Computed values

Within LAK, MgPd5P (magnesium palladium phosphide) [P4/mmm] (remark: not checked against measurements) is found to have a ballistic conductance per area (across the (001) plane) of 0.454 ×10¹⁵ S/m², a ballistic conductance per area (across the (100) plane) of 0.347 ×10¹⁵ S/m², a ballistic conductance per area (across the (110) plane) of 0.371 ×10¹⁵ S/m², a ballistic conductance per area (across the (101) plane) of 0.413 ×10¹⁵ S/m², a ballistic conductance per area (across the (111) plane) of 0.410 ×10¹⁵ S/m² and a ballistic conductance per area (mean over all planes) of 0.417 ×10¹⁵ S/m².
the dissociation step *COH → *OH + *C on the (110) facet of IrAl terminated by both Al and Ir was studied in harmonic transition-state theory on r2SCAN+rVV10//rev-vdW-DF2 (remark: the same calculation in rev-vdW-DF2 missed its lab check on barriers), where its log10 of the forward rate constant in s⁻¹ (200 °C) equals 1.4, its log10 of the forward rate constant in s⁻¹ (300 °C) equals 3.4, its log10 of the forward rate constant in s⁻¹ (400 °C) equals 4.8 and its log10 of the backward rate constant in s⁻¹ (300 °C, per site at unit coverages) equals 6.4.
the gas-phase reaction Al(C2H5)2(dmap) → Al(C2H5)2 + dmap (dmap: 1-dimethylamino-2-propoxide) was studied in ωB97M-V//PBE0-D3(BJ) (remark: not checked against measurements), where its reaction enthalpy at 298 K equals 586.3 kJ/mol.
Within PBE0-D3(BJ)/SMD//B3LYP-D4, the aqueous cleavage of the Si-O bond of Si(OH)3-OGe(OH)3 (a cluster model of SiGe's oxide) by HF2⁻ (3 further explicit waters, etchant at 1 mol/L, associative path) (remark: this method missed its lab check) is found to have a Gibbs energy of the product complex relative to the separated reactants (25 °C) of -13.7 kJ/mol.